Compound & Space group & System & Method & Remark & Result \\
\hline
amorphous In-Zn oxide (In:Zn = 1:1) & - & In atom (bonded to 6 O at 2.12 to 2.36 Å), defect-free, quenched sample 6 & r2SCAN meta-GGA & such values missed their lab check, which had only other elements; a learned potential made the glass & ¹¹⁵In quadrupole coupling C_Q (eQV_zz/h) 183 MHz; quadrupole asymmetry parameter η 0.54 \\
dissociation of adsorbed SiCl₄ into adsorbed SiCl₃ and Cl on the C-covered, Si-terminated Mo₃Si(110) surface (8.9 C nm⁻²) & - & periodic surface cell of 1.35 square nanometres & RPBE//rev-vdW-DF2 & the surface itself rearranges; an adsorbed state may be short-lived; may include a further rebuilding of the surface; a lower path may have been missed & reverse activation barrier from the separately adsorbed products 1.96 eV \\
4H-SiC & P63mc & Al on Si's site next to Si on C's site, 4H polytype, charge +1, on the Si site with 4 C at 1.88 to 1.89 Å and the C site with 4 Si at 1.89 Å, atom: C with 3 Si at 1.86 to 1.92 Å and 1 Al at 1.92 Å, 1.9 Å from the defect & HSE06 ΔSCF on r2SCAN geometries & such values missed their lab check & C 1s BE shift referenced to the same crystallographic site in the pristine host 0.09 eV; C 1s BE shift referenced to the mean over C sites in the pristine host 0.06 eV \\
single Rh adatom at a triangular-microfacet step edge (B step) on the (111) face of Ag & - & - & transition-state theory on PBEsol with r2SCAN+rVV10's prefactor & the same calculation in r2SCAN+rVV10 missed its lab check on barriers; the adatom is metastable, as it's lower once it enters or rearranges the surface; only a scale, as the barrier is under 3 kT & k_terrace per path for hopping (T = 25 °C) 4.3e+11 s⁻¹; k_terrace per path for hopping (T = 100 °C) 5.8e+11 s⁻¹; k_terrace per path for hopping (T = 250 °C) 8.3e+11 s⁻¹; k_terrace per path for hopping (T = 400 °C) 1e+12 s⁻¹ \\
amorphous In-Zn oxide (In:Zn = 1:2) & - & Zn atom (bonded to 4 O; 3.93 Å from the defect) at interstitial H (charge -1; as H on metal; nearest metals Zn at 1.7 Å, In at 2.0 Å, Zn at 2.7 Å, In at 2.8 Å and Zn at 2.9 Å) & HSE06 on r2SCAN geometries & such values missed their lab check; a learned potential made the glass; usually not the lowest form at this charge; includes a lasting rearrangement of the glass & ⁶⁷Zn quadrupolar coupling constant C_Q 19.8 MHz \\
W/Mo(110) (single adatom, 3% biaxial compression) & - & - & r2SCAN+rVV10 & - & nearest-neighbour distance to Mo at the preferred adsorption site 2.41 Å; adatom height at the lowest-energy site, relative to the outermost atom of the clean surface 1.86 Å; atoms-in-molecules (AIM) charge at the lowest-energy site -0.17 e; unsigned Hirshfeld spin moment of the adatom in its ground-state adsorption site 0.00 μB \\
HfSi2 & Cmcm & - & RPBE on rescaled r2SCAN geometries & - & bulk DOS at the Fermi level 0.244 states/(eV atom) \\
platinum (Pt) & Fm3̄m, No. 225 & solute Fe on the (111) surface, Fe dopant occupying a step-edge Pt lattice site, one dopant per 8.3 Å step length, non-reconstructed (332) vicinal slab, 12.8 Å terraces, close-packed B-step with a triangular microfacet & LDA on rescaled PBEsol geometries & - & atomic magnetic moment of iron 3.1 μB \\
tungsten disilicide (WSi₂) & I4/mmm, No. 139 & K atom occupying a Si lattice site & optB86b-vdW on r2SCAN geometries & not checked against measurements; may not be converged with the cell's size & K impurity formation energy, referenced to bulk K and bulk Si 6.45 eV \\
a-InGaZnO (In:Ga:Zn = 10:1:1) & - & O atom (bonded to 3 In; 3.10 Å from the defect) at an O vacancy holding one H (charge -1; as H on metal; the missing O was bonded to 4 In; nearest metals In at 2.0 Å, In at 2.5 Å, In at 2.5 Å, Ga at 2.7 Å and In at 3.2 Å) & r2SCAN meta-GGA & not checked against measurements; a learned potential made the glass; it may ionize in a larger cell; metals trap two of the electrons, and in HSE06 such forms are almost never as stable as charge +1; includes a lasting rearrangement of the glass; without the cell's charged background, about 0.2 eV higher per unit of positive charge; with the core hole its sign may differ & initial-state O 1s binding energy relative to the average for oxygen in the defect-free film -0.10 eV; initial-state contribution to the O 1s binding energy shift, referenced to the same atom with no defect present -0.20 eV \\
ScAl₂ & Fd3̄m, No. 227 & free-standing 1.96 nm thick (111) film, 17 atomic layers thick, Al surface and Sc subsurface layers on each side, 1.64 Å apart before relaxation & r2SCAN meta-GGA & - & relaxed interlayer spacing d_1,2 (layers numbered from the top) 1.460 Å; relaxed interlayer spacing d_2,3 (layers numbered from the top) 0.681 Å; relaxed interlayer spacing d_3,4 (layers numbered from the top) 0.608 Å \\
gas-phase oxidative addition MoHCp(CO)2 + SiH2Cl2 → MoH(SiH2Cl)CpCl(CO)2 & - & - & PBE0-D3(BJ)//ωB97X-D3(BJ) & the same calculation in ωB97M-V missed its lab check on transition metals' reaction enthalpies & enthalpy of reaction at 298 K -114.3 kJ mol⁻¹ \\
amorphous In-Zn-O with In:Zn = 5:1 & - & In atom (neighbours O at 2.02, 2.07, 2.09 and 2.13 Å; nearest metal In at 3.20 Å; 3.0 Å from the defect) at interstitial H (charge +1; as a hydroxyl; nearest metals Zn at 2.4 Å, In at 2.7 Å, In at 2.8 Å, In at 3.0 Å and In at 3.5 Å) & r2SCAN meta-GGA & such values missed their lab check, which had only other elements; a learned potential made the glass & ¹¹⁵In quadrupole coupling C_Q (eQV_zz/h) 221 MHz; quadrupole asymmetry parameter η 0.78 \\
vitreous As₂Se₃ & - & reaction As-As + H2 → As-H + H-As of one molecule with one As-As bond, at one 2.54 Å bond picked for a low product, with the attacked As bonded to 2 Se and 1 As, and the leaving As to 2 Se and 1 As at angles of 84° and 114° to the bond, in the product & r2SCAN+rVV10 & a learned potential made the glass & As(attacked)–As(leaving) distance 3.38 Å; distance of the molecule's attacking hydrogen atom from the attacked arsenic atom 1.53 Å; distance between the molecule's attacking and transferred hydrogen atoms 4.74 Å; distance between the leaving As and the transferred H 1.53 Å \\
GaMe3 adsorbed on bare monoclinic WO3(001) & - & coverage 0.92 per nm², intact & RPBE-D3//r2SCAN+rVV10 & not checked against measurements; at best metastable, as a reacted form is lower in r2SCAN+rVV10 & adsorption energy, defined as E(adsorbate/surface) − E(surface) − E(free adsorbate) -0.61 eV \\
monoclinic hafnium oxide & P2₁/c, No. 14 & Ca-vacancy pair (Ca_Hf–V_O), O sublattice position coordinated by 3 Hf atoms, mean separation 2.08 Å, total spin magnetization 0 μB (charge state +2), 1 μB (charge state +1), metastable state of the +2 defect & DD-r2SCAN & may be a broken-symmetry spin state; one charge is never the lowest (negative U); such values missed their lab check & vertical luminescence energy for conduction-band electron capture, initial defect charge +2 4.46 eV \\